DFT results

According to PBEsol ΔSCF on r²SCAN+rVV10 geometries, a surface Mo atom (bonded to 10 Mo, and to F of the adsorbate; 0.2 Å above the adsorbate-free surface's top heavy atom; one of 3 alike) beside intact adsorbed TiF4 on bare Mo(110) (coverage 0.89 per nm²) (remark: its lab check passed, but had no case like this) has a Mo 3d5/2 binding energy (referenced to the Fermi level, calibrated to one measured line) of 228.00 eV and a molybdenum 3d5/2 core-electron binding energy shift (ΔCEBE) from the same level in the substrate of 0.11 eV.